Relaxed structures from a DFT study of interstitial O near the interface of amorphous HfO2 on amorphous In3GaZn2O8

They can include metastable forms and reference structures, such as a clean host or a free molecule. Learned potentials proposed many of the starting structures, and made any amorphous part.

A periodic cell (Ga10Hf40In30O161Zn20), relaxed in r2SCAN:
261
Lattice="11 0 0 0 11 0 0 0 26.6804" pbc="T T T"
O 4.391 5.713 0.305
In 1.745 9.246 0.31
O 5.07 0.029 0.467
O 3.489 8.237 0.728
Ga 0.833 4.135 0.766
In 9.634 1.812 0.919
O 10.52 5.452 0.904
Zn 5.179 1.876 1.041
O 0.317 7.91 1.218
Zn 6.809 7.177 1.304
O 7.009 5.165 1.424
O 7.299 9.732 1.439
O 8.744 7.29 1.486
O 0.63 2.657 1.931
In 9.391 9.287 1.892
In 5.054 9.473 1.876
O 0.673 10.39 1.909
O 1.909 5.132 2.018
In 1.986 1.048 2.065
In 3.709 6.478 2.074
In 8.91 5.282 2.336
O 9.28 0.395 2.412
O 3.655 2.247 2.414
Zn 7.305 0.392 2.458
Ga 0.762 6.602 2.489
O 6.365 2.181 2.645
Zn 5.974 4.061 2.58
O 9.166 3.212 2.729
O 5.441 7.569 2.783
O 3.304 10.456 2.818
O 0.463 9.731 3.214
Zn 2.995 3.849 3.307
O 2.258 7.329 3.339
O 4.599 5.003 3.486
O 5.887 10.591 3.634
Zn 4.521 0.975 3.748
O 10.462 6.08 3.672
Zn 7.875 2.433 3.986
In 10.992 3.363 3.99
O 8.975 9.203 3.997
In 2.344 9.204 4.096
O 7.818 5.551 4.203
O 0.716 1.355 4.278
In 10.062 0.013 4.473
In 5.686 6.484 4.737
O 1.86 3.913 4.841
In 9.065 7.302 4.792
O 8.152 0.726 4.937
In 6.935 9.795 5.281
O 3.522 1.135 5.359
O 7.107 7.794 5.493
O 7.039 3.031 5.641
O 9.777 3.711 5.628
O 3.837 6.824 5.834
Ga 8.018 4.608 5.854
O 2.052 9.072 6.077
In 1.597 1.29 6.224
In 2.59 5.188 6.32
O 6.224 5.315 6.393
O 4.871 9.606 6.395
O 10.814 10.993 6.496
O 9.966 7.929 6.557
Ga 4.306 0.312 6.825
In 7.651 1.406 6.918
Zn 5.462 3.495 6.909
Ga 3.602 8.332 6.851
Zn 0.37 9.14 7.035
O 7.595 10.344 7.203
O 5.578 1.503 7.381
O 8.759 5.361 7.414
O 0.982 5.539 7.523
O 3.757 4.08 7.573
In 10.52 3.992 7.677
O 2.782 0.369 7.85
O 0.857 2.304 7.919
Ga 9.124 7.101 7.933
O 9.088 2.296 8.075
Zn 6.483 5.988 8.148
In 10.347 0.549 8.544
O 3.073 8.044 8.6
O 6.359 3.98 8.811
O 7.533 7.568 8.763
O 0.575 9.731 8.91
Zn 1.376 6.634 9.086
In 7.057 9.698 9.088
O 10.366 7.011 9.29
Zn 5.428 1.295 9.396
Zn 2.123 2.061 9.381
In 2.681 9.965 9.489
In 4.371 4.412 9.603
O 4.95 10.374 9.592
O 7.296 1.111 9.714
O 9.109 10.002 9.728
In 8.029 3.29 9.781
O 10.019 4.238 9.796
O 5.361 6.343 9.762
O 4.013 2.41 9.922
O 2.7 5.622 10.226
Ga 10.532 8.765 10.298
O 10.449 1.215 10.498
In 3.786 7.344 10.682
O 2.294 0.531 10.752
Ga 9.775 5.902 10.801
O 1.253 7.85 10.78
In 7.004 7.06 11.037
O 6.61 9.086 11.136
O 1.656 3.016 11.175
O 7.989 5.247 11.182
In 8.578 0.531 11.264
O 9.15 7.656 11.357
In 10.619 3.041 11.619
O 3.486 9.157 11.571
Ga 5.126 10.121 11.583
O 8.502 2.666 11.786
Zn 0.758 0.375 11.859
In 3.565 1.933 11.965
O 4.058 4.071 12.097
In 2.05 4.837 12.105
O 10.825 9.68 12.085
O 5.43 0.884 12.239
O 10.864 5.233 12.178
O 5.256 6.813 12.46
In 1.364 8.325 12.812
Zn 8.095 4.219 12.92
O 8.065 10.665 13.043
In 9.129 8.777 13.133
O 10.801 1.491 13.156
Ga 4.992 5.149 13.22
O 2.271 6.475 13.448
O 2.6 0.98 13.577
O 5.186 9.843 13.658
O 6.414 4.155 13.769
O 1.218 3.886 13.944
O 10.682 7.545 13.937
O 7.668 7.644 14.014
Zn 5.812 8.017 13.96
Hf 6.352 0.411 14.21
O 9.262 4.615 14.406
Hf 0.069 5.628 14.392
Zn 3.376 10.359 14.361
Zn 9.77 0.709 14.695
Hf 1.175 2.024 14.694
O 2.249 8.767 14.712
O 4.331 5.314 14.972
O 5.21 1.945 15.065
O 8.064 0.434 15.398
Hf 3.112 6.955 15.389
O 0.466 10.927 15.382
Zn 8.302 6.715 15.534
O 10.425 2.409 15.686
Hf 5.829 3.914 15.736
O 4.877 7.975 15.671
O 1.52 5.826 15.956
O 2.461 2.398 16.223
O 5.823 10.766 16.161
O 10.023 5.979 16.261
O 3.097 10.747 16.306
O 7.496 2.82 16.353
Hf 9.269 3.887 16.41
O 6.957 5.464 16.364
Hf 1.356 9.742 16.672
Hf 4.333 1.239 16.827
O 7.639 7.959 17.024
Hf 5.801 8.94 17.188
Hf 7.784 0.94 17.318
O 4.678 3.422 17.322
O 2.497 7.837 17.325
O 10.795 8.308 17.387
O 0.109 4.107 17.614
Hf 0.626 6.437 17.698
O 9.475 10.698 17.659
Hf 1.992 3.332 17.907
O 8.616 4.655 18.204
O 5.931 1.288 18.3
O 9.217 2.079 18.273
Hf 7.073 6.027 18.331
Hf 9.025 8.824 18.326
O 5.297 7.395 18.421
O 4.485 9.902 18.531
O 7.214 10.041 18.513
O 1.279 10.678 18.483
O 3.351 1.908 18.669
O 2.174 5.172 18.757
O 0.881 2.14 19.13
Hf 10.469 0.568 19.238
O 5.969 4.834 19.342
Hf 3.58 8.153 19.344
Hf 5.227 3.017 19.421
Hf 10.027 3.679 19.437
O 10.665 5.872 19.52
O 8.338 7.199 19.477
O 1.46 7.716 19.75
O 9.992 9.492 20.006
Hf 5.896 10.715 20.031
Hf 2.487 0.684 20.078
O 6.816 2.446 20.484
O 4.504 1.048 20.721
O 9.808 1.944 20.717
O 8.693 4.52 20.723
Hf 1.513 5.777 20.658
O 3.611 6.599 20.658
O 2.707 9.709 20.729
O 5.09 9.064 20.929
O 0.626 0.189 21.016
O 4.272 3.7 21.126
O 0.459 3.996 21.061
Hf 9.287 6.36 21.133
Hf 0.689 9.081 21.196
O 7.338 10.683 21.378
O 2.28 1.937 21.713
O 0.091 6.985 21.898
Hf 7.475 3.488 21.973
Hf 0.294 2.145 22.092
O 8.028 7.632 22.083
Hf 4.397 5.502 22.193
O 6.409 5.22 22.369
O 2.257 5.646 22.549
Hf 4.128 2.16 22.635
Hf 3.89 9.154 22.576
Hf 8.203 9.544 22.658
O 1.946 8.578 22.833
O 10.22 9.403 22.819
O 4.145 0.055 23.113
O 8.863 5.382 23.075
O 6.172 2.375 23.226
O 8.9 2.619 23.253
O 4.759 7.373 23.279
O 4.024 4.064 23.608
O 0.591 0.68 23.751
O 0.435 3.255 23.831
Hf 7.27 6.599 23.791
Hf 1.346 6.876 23.828
O 7.245 8.664 24.251
O 8.611 10.926 24.253
Hf 9.727 4.221 24.531
Hf 7.515 1.721 24.647
O 3.195 1.866 24.583
Hf 10.499 10.248 24.716
O 6.113 0.2 24.869
O 10.926 5.923 24.905
O 3.738 9.211 24.863
O 5.769 5.8 24.976
O 2.79 6.295 25.077
Hf 4.108 0.136 25.259
Hf 1.163 1.911 25.289
O 0.582 8.505 25.288
O 8.043 3.531 25.451
O 8.408 6.303 25.476
Hf 4.478 7.378 25.544
Hf 3.849 4.293 25.576
Hf 7.262 9.932 26.046
O 10.855 0.567 26.224
O 10.596 3.147 26.218
O 9.254 9.175 26.238
O 5.306 3.114 26.286
O 2.163 3.534 26.311
Zn 6.723 4.642 26.278
Hf 10.021 7.135 26.356
O 2.375 0.303 26.561
O 7.912 0.999 26.589
O 6.024 8.281 26.561

A periodic cell (Ga10Hf40In30O161Zn20, charge -2), relaxed in r2SCAN:
261
Lattice="11 0 0 0 11 0 0 0 26.6804" pbc="T T T"
In 1.894 9.152 0.179
O 4.37 5.668 0.323
O 4.228 0.118 0.55
O 3.656 8.244 0.722
Ga 0.805 4.054 0.769
In 9.575 1.788 0.952
O 10.491 5.424 0.951
Zn 4.91 1.832 1.097
O 0.525 7.752 1.127
O 6.857 9.784 1.346
O 6.978 5.348 1.469
Zn 6.914 7.537 1.506
O 8.883 7.465 1.635
O 0.964 10.285 1.652
In 10.057 9.318 1.813
O 0.476 2.633 1.99
O 1.939 5.036 1.964
In 3.749 6.505 2.079
In 4.821 9.653 2.058
O 9.369 0.209 2.414
Zn 5.838 4.126 2.379
In 8.848 5.35 2.377
Ga 0.781 6.439 2.447
In 1.757 0.965 2.49
O 3.398 2.215 2.484
O 6.034 2.266 2.698
O 9 3.234 2.679
O 5.414 7.659 2.876
Zn 7.518 10.744 2.894
O 3.178 10.437 3.207
Zn 2.91 3.865 3.344
O 2.24 7.22 3.329
O 4.535 5.025 3.484
O 10.509 5.928 3.673
Zn 4.538 1.18 3.84
Zn 7.621 2.418 3.812
O 5.783 10.663 3.809
O 10.81 8.999 3.878
In 10.823 3.353 3.99
In 1.885 9.09 4.01
O 8.263 9.255 4.181
O 0.562 1.235 4.302
O 7.87 5.859 4.317
In 9.294 7.501 4.624
In 9.908 10.819 4.622
In 5.619 6.466 4.745
O 8.166 0.87 4.83
O 1.726 3.837 4.872
O 3.462 1.385 5.422
O 7.008 3.125 5.538
In 6.639 9.683 5.523
O 9.717 3.765 5.662
Ga 7.971 4.705 5.864
O 3.757 6.799 5.905
O 6.6 7.735 6.06
O 1.93 9.077 6.059
In 1.505 1.388 6.224
In 2.506 5.157 6.309
O 6.148 5.266 6.436
O 9.861 8.008 6.549
O 4.698 9.72 6.543
O 10.739 0.039 6.577
Ga 4.195 0.457 6.841
In 7.658 1.508 6.777
Ga 3.463 8.369 6.804
Zn 5.438 3.508 6.918
Zn 0.315 9.166 7.088
O 7.6 10.461 7.211
O 5.589 1.521 7.325
O 3.68 4.04 7.542
O 8.707 5.379 7.464
O 0.939 5.591 7.537
In 10.461 4.054 7.686
Zn 6.185 6.699 7.726
O 2.673 0.48 7.862
O 0.776 2.377 7.931
Ga 9.048 7.128 7.91
O 9.011 2.33 8.097
In 10.276 0.59 8.581
O 3.011 8.104 8.602
O 7.529 7.75 8.778
O 6.227 3.655 8.92
O 0.561 9.764 8.95
Zn 1.355 6.691 9.084
In 7.046 9.9 9.135
O 10.308 7.055 9.261
Zn 5.475 1.518 9.358
Zn 2.074 2.117 9.368
In 4.37 4.465 9.51
O 5.354 6.421 9.538
In 2.679 10.052 9.462
O 4.883 10.53 9.619
O 7.274 1.041 9.81
In 8.023 3.362 9.785
O 10.021 4.276 9.817
O 9.116 10.051 9.788
O 3.932 2.47 9.921
O 2.733 5.674 10.21
Ga 10.509 8.788 10.304
O 10.445 1.274 10.519
In 3.833 7.398 10.604
O 2.263 0.572 10.772
Ga 9.778 5.947 10.79
O 1.153 7.792 10.809
In 7.002 7.1 10.861
O 7.969 5.288 11.147
O 6.508 9.095 11.103
O 1.624 3.068 11.182
In 8.605 0.587 11.328
O 9.119 7.684 11.358
In 10.609 3.09 11.649
O 3.435 9.166 11.552
Ga 5.071 10.19 11.552
O 8.495 2.723 11.798
Zn 0.738 0.397 11.867
In 3.541 1.975 11.947
O 4.028 4.09 12.132
In 2.049 4.893 12.074
O 10.819 9.702 12.113
O 10.85 5.277 12.187
O 5.396 0.924 12.284
O 5.274 6.802 12.371
In 1.375 8.346 12.798
Zn 8.089 4.295 12.905
O 8.027 10.651 13.046
In 9.123 8.78 13.139
O 10.775 1.504 13.171
Ga 4.996 5.169 13.205
O 2.265 6.493 13.456
O 2.59 1.008 13.577
O 5.156 9.847 13.631
O 6.419 4.182 13.766
O 1.206 3.905 13.934
O 10.688 7.571 13.95
Zn 5.807 8.025 13.879
O 7.663 7.688 14.06
Hf 6.342 0.399 14.196
Zn 3.367 10.385 14.347
O 9.264 4.646 14.402
Hf 0.081 5.656 14.392
Zn 9.784 0.71 14.726
Hf 1.177 2.052 14.686
O 2.257 8.782 14.707
O 4.35 5.334 14.967
O 5.231 1.951 15.073
O 8.07 0.434 15.4
Hf 3.128 6.972 15.382
O 0.477 10.935 15.388
Zn 8.316 6.724 15.541
O 4.906 7.977 15.637
O 10.428 2.418 15.687
Hf 5.841 3.918 15.73
O 1.538 5.834 15.949
O 5.821 10.744 16.136
O 2.469 2.406 16.214
O 10.042 5.988 16.265
O 3.107 10.755 16.297
O 7.513 2.827 16.351
Hf 9.281 3.902 16.401
O 6.981 5.458 16.367
Hf 1.373 9.739 16.663
Hf 4.353 1.232 16.819
O 7.667 7.952 17.04
Hf 5.825 8.928 17.167
Hf 7.814 0.941 17.317
O 4.687 3.423 17.317
O 2.521 7.841 17.306
O 10.818 8.307 17.395
O 0.141 4.11 17.602
Hf 0.658 6.439 17.7
O 9.503 10.683 17.666
Hf 2.022 3.329 17.907
O 8.64 4.65 18.201
O 5.956 1.276 18.269
O 9.247 2.071 18.26
Hf 7.092 6.02 18.336
Hf 9.051 8.808 18.349
O 5.32 7.371 18.394
O 4.523 9.888 18.513
O 7.246 10.038 18.507
O 1.311 10.672 18.468
O 3.377 1.894 18.661
O 2.215 5.173 18.743
O 0.903 2.135 19.119
Hf 10.508 0.555 19.232
O 6.005 4.803 19.34
Hf 3.626 8.145 19.35
Hf 5.262 2.983 19.412
Hf 10.055 3.674 19.42
O 10.69 5.875 19.502
O 8.359 7.175 19.48
O 1.507 7.703 19.734
O 10.024 9.466 20.032
Hf 5.954 10.694 20.044
Hf 2.531 0.657 20.077
O 6.851 2.372 20.461
O 4.542 1.02 20.7
O 9.826 1.928 20.701
O 8.719 4.477 20.727
Hf 1.557 5.772 20.651
O 3.666 6.597 20.671
O 2.757 9.688 20.722
O 5.144 9.026 20.883
O 0.672 0.168 20.985
O 0.49 4.011 21.013
O 4.33 3.653 21.12
Hf 9.329 6.322 21.142
Hf 0.757 9.062 21.214
O 7.382 10.633 21.403
O 2.318 1.918 21.698
O 0.145 6.952 21.89
Hf 7.511 3.404 21.971
Hf 0.319 2.157 22.058
O 8.1 7.618 22.067
Hf 4.456 5.45 22.194
O 6.469 5.133 22.358
O 2.314 5.577 22.518
Hf 4.172 2.119 22.637
Hf 3.999 9.046 22.584
Hf 8.364 9.533 22.655
O 2.056 8.484 22.814
O 10.375 9.39 22.844
O 8.905 5.385 23.065
O 4.183 10.989 23.064
O 6.205 2.254 23.225
O 4.992 7.279 23.215
O 8.907 2.604 23.275
O 0.44 0.792 23.619
O 4.085 4.01 23.602
O 0.443 3.307 23.785
Hf 7.285 6.575 23.773
Hf 1.394 6.792 23.838
O 7.403 8.642 24.205
O 8.697 10.88 24.277
O 3.237 1.864 24.586
Hf 9.699 4.208 24.554
Hf 7.553 1.63 24.696
O 3.973 9.054 24.767
Hf 10.745 10.245 24.758
O -0.001 5.823 24.938
O 5.818 5.67 24.969
O 2.892 6.243 25.015
O 6.093 0.12 25.092
Hf 4.01 0.039 25.178
Hf 1.117 1.937 25.197
O 0.579 8.321 25.228
O 8.016 3.471 25.471
O 8.479 6.217 25.465
O 1.931 10.735 25.462
Hf 3.864 4.23 25.581
Hf 4.63 7.287 25.59
Hf 7.4 9.829 26.024
O 10.77 0.712 26.176
O 10.588 3.191 26.207
O 2.162 3.455 26.313
Zn 6.786 4.657 26.349
Hf 10.088 7.073 26.336
O 9.414 9.178 26.303
O 5.298 3.144 26.44
O 6.296 8.06 26.38
O 7.953 0.939 26.599

A periodic cell (Ga10Hf40In30O161Zn20, charge -2), relaxed in r2SCAN:
261
Lattice="11 0 0 0 11 0 0 0 26.6804" pbc="T T T"
In 1.857 9.175 0.201
O 4.347 5.687 0.317
O 4.208 0.165 0.55
O 3.633 8.265 0.713
Ga 0.804 4.094 0.765
In 9.577 1.823 0.929
O 10.481 5.444 0.934
Zn 4.918 1.877 1.099
O 0.494 7.78 1.158
O 6.817 9.817 1.292
O 6.969 5.351 1.437
Zn 6.893 7.525 1.469
O 8.855 7.467 1.575
O 0.916 10.326 1.641
In 10.01 9.314 1.899
O 0.492 2.668 1.982
O 1.913 5.079 1.982
In 4.807 9.67 2.03
In 3.741 6.521 2.084
In 8.853 5.344 2.335
O 9.373 0.283 2.392
In 1.76 0.984 2.462
O 3.406 2.238 2.49
Zn 5.887 4.17 2.462
Ga 0.759 6.487 2.498
O 6.055 2.292 2.703
O 9.007 3.225 2.685
Zn 7.504 10.831 2.772
O 5.412 7.685 2.854
O 3.176 10.456 3.191
Zn 2.917 3.899 3.327
O 2.245 7.241 3.352
O 4.537 5.059 3.502
O 10.442 6.001 3.683
Zn 4.542 1.195 3.821
Zn 7.645 2.389 3.833
O 5.802 10.693 3.764
O 10.855 9.042 3.926
O 8.348 9.331 3.936
In 10.842 3.376 3.977
In 1.91 9.111 4.044
O 7.81 5.689 4.21
O 0.596 1.274 4.301
In 9.939 10.863 4.581
In 9.072 7.51 4.665
In 5.668 6.529 4.752
O 8.156 0.835 4.885
O 1.743 3.874 4.866
O 3.507 1.362 5.438
In 6.745 9.717 5.413
O 6.981 3.082 5.567
O 9.715 3.739 5.653
O 7.074 7.736 5.722
Ga 7.974 4.662 5.804
O 3.802 6.829 5.88
O 2.011 9.129 6.097
In 1.543 1.365 6.226
In 2.533 5.19 6.291
O 6.153 5.296 6.379
O 9.885 8.017 6.529
O 4.816 9.663 6.527
O 10.765 0.041 6.557
Ga 4.245 0.397 6.826
In 7.638 1.483 6.824
Ga 3.524 8.363 6.829
Zn 5.403 3.501 6.854
Zn 0.339 9.161 7.039
O 7.587 10.424 7.208
O 5.575 1.531 7.386
O 8.678 5.389 7.419
O 3.693 4.069 7.549
O 0.939 5.575 7.512
In 10.459 4.04 7.67
O 2.728 0.444 7.866
O 0.799 2.36 7.927
Ga 9.04 7.149 7.869
O 9.024 2.325 8.086
Zn 6.452 6.032 8.092
In 10.282 0.577 8.553
O 3.025 8.077 8.608
O 6.318 3.996 8.807
O 7.48 7.62 8.772
O 0.54 9.753 8.931
Zn 1.327 6.667 9.065
In 7.021 9.766 9.087
O 10.291 7.045 9.244
Zn 5.405 1.339 9.383
Zn 2.093 2.09 9.36
In 2.648 10.008 9.463
In 4.339 4.436 9.55
O 4.897 10.42 9.614
O 5.329 6.365 9.726
O 9.072 10.031 9.746
O 7.254 1.12 9.764
In 7.985 3.313 9.775
O 9.987 4.261 9.793
O 3.982 2.441 9.919
O 2.677 5.64 10.199
Ga 10.491 8.776 10.282
O 10.419 1.242 10.501
In 3.76 7.369 10.637
O 2.272 0.555 10.754
Ga 9.75 5.93 10.772
O 1.175 7.811 10.779
In 6.976 7.089 10.983
O 6.561 9.108 11.127
O 1.625 3.038 11.163
O 7.96 5.276 11.171
In 8.557 0.558 11.281
O 9.121 7.677 11.352
In 10.592 3.069 11.615
O 3.43 9.158 11.571
Ga 5.078 10.141 11.579
Zn 0.731 0.393 11.845
O 8.478 2.697 11.788
In 3.54 1.959 11.954
O 4.024 4.087 12.107
In 2.025 4.864 12.075
O 10.81 9.695 12.08
O 10.836 5.257 12.162
O 5.395 0.9 12.255
O 5.245 6.823 12.442
In 1.36 8.342 12.787
Zn 8.078 4.262 12.909
O 8.045 10.669 13.046
O 10.78 1.504 13.149
In 9.121 8.787 13.129
Ga 4.973 5.164 13.211
O 2.249 6.484 13.434
O 2.586 0.997 13.569
O 5.163 9.844 13.637
O 6.398 4.17 13.759
O 1.199 3.897 13.925
O 10.678 7.566 13.931
Zn 5.803 8.023 13.938
O 7.663 7.674 14.033
Hf 6.338 0.409 14.203
Zn 3.362 10.376 14.345
O 9.257 4.63 14.393
Hf 0.067 5.649 14.377
Zn 9.766 0.708 14.692
Hf 1.164 2.039 14.682
O 2.247 8.778 14.687
O 4.325 5.325 14.968
O 5.215 1.95 15.062
O 8.059 0.439 15.397
Hf 3.107 6.972 15.374
O 0.46 10.927 15.367
Zn 8.307 6.732 15.538
O 10.415 2.409 15.673
Hf 5.828 3.923 15.73
O 4.881 7.979 15.66
O 1.52 5.833 15.931
O 5.808 10.749 16.129
O 2.455 2.404 16.206
O 10.029 5.989 16.244
O 7.5 2.833 16.34
O 3.091 10.755 16.288
Hf 9.275 3.899 16.393
O 6.956 5.474 16.354
Hf 1.355 9.742 16.661
Hf 4.336 1.233 16.817
O 7.656 7.965 17.026
Hf 5.812 8.94 17.177
Hf 7.804 0.951 17.315
O 4.668 3.423 17.307
O 2.49 7.845 17.286
O 10.797 8.313 17.386
O 0.129 4.115 17.586
Hf 0.645 6.446 17.688
O 9.489 10.694 17.663
Hf 2.013 3.337 17.897
O 9.236 2.087 18.245
O 8.63 4.664 18.181
O 5.945 1.285 18.263
Hf 7.08 6.029 18.327
Hf 9.038 8.818 18.347
O 5.311 7.388 18.401
O 4.507 9.906 18.507
O 7.232 10.047 18.504
O 1.294 10.682 18.457
O 3.364 1.898 18.652
O 2.2 5.183 18.729
O 0.892 2.147 19.109
Hf 10.496 0.569 19.226
O 5.989 4.81 19.317
Hf 5.248 2.993 19.41
Hf 10.042 3.69 19.412
Hf 3.616 8.163 19.361
O 10.677 5.89 19.486
O 8.344 7.186 19.471
O 1.5 7.72 19.728
O 10.009 9.478 20.028
Hf 5.939 10.71 20.043
Hf 2.515 0.674 20.076
O 6.839 2.39 20.454
Hf 1.544 5.788 20.643
O 4.528 1.037 20.694
O 9.813 1.945 20.688
O 8.699 4.495 20.705
O 3.655 6.603 20.66
O 2.741 9.707 20.718
O 5.124 9.042 20.877
O 0.655 0.183 20.977
O 0.473 4.029 21.001
O 4.316 3.671 21.111
Hf 9.315 6.336 21.136
Hf 0.744 9.077 21.213
O 7.373 10.649 21.391
O 2.3 1.938 21.689
O 0.132 6.97 21.876
Hf 7.5 3.426 21.966
Hf 0.3 2.174 22.055
O 8.094 7.635 22.058
Hf 4.44 5.469 22.194
O 6.453 5.154 22.346
O 2.295 5.598 22.509
Hf 4.157 2.137 22.633
Hf 3.984 9.07 22.59
Hf 8.36 9.552 22.644
O 2.044 8.504 22.811
O 10.37 9.405 22.843
O 8.885 5.394 23.045
O 4.165 0.013 23.059
O 6.19 2.278 23.213
O 4.975 7.298 23.205
O 8.898 2.623 23.262
O 0.433 0.811 23.61
O 4.062 4.026 23.591
O 0.43 3.333 23.774
Hf 7.268 6.595 23.768
Hf 1.377 6.812 23.836
O 7.385 8.666 24.181
O 8.684 10.9 24.262
Hf 9.687 4.239 24.549
O 3.219 1.884 24.577
Hf 7.539 1.651 24.688
O 3.97 9.079 24.76
Hf 10.738 10.265 24.762
O 10.984 5.847 24.932
O 5.795 5.683 24.957
O 2.878 6.26 25
O 6.079 0.144 25.081
Hf 3.994 0.062 25.182
Hf 1.105 1.967 25.184
O 0.572 8.339 25.236
O 8.473 6.246 25.438
O 8.005 3.495 25.457
O 1.918 10.748 25.463
Hf 3.854 4.248 25.572
Hf 4.609 7.306 25.585
Hf 7.395 9.846 25.996
O 10.758 0.749 26.152
O 10.584 3.223 26.198
O 2.155 3.481 26.312
Zn 6.751 4.653 26.337
Hf 10.069 7.109 26.342
O 9.405 9.211 26.297
O 5.287 3.142 26.397
O 6.287 8.068 26.351
O 7.943 0.968 26.586
